Calculated properties

| Crystal | Space group | Method | Bulk modulus K [GPa] |
|---|---|---|---|
| PbIrV | F-43m | PET-OMat-S (machine-learned potential) | 158 |
| Y3MgN | Pmmm | HSE06 | 60 |
| Cu3Au2Sn | C2/m | PET-OMAD-S (machine-learned potential) | 115 |
| PbCd5Se6 | C2/m | GGA-PBEsol | 67 |
| GaPdCaBa | R3m | PET-OMAD-S (machine-learned potential) | 28 |
| Ru3NbB | Pm-3m | HISS+SOC | 318 |
| SrLaAgSn | F-43m | GGA-PBEsol | 48 |
| ordered Rb0.5K0.5AgSe | P4mm | PBEsol+D3(BJ)-ATM | 37 |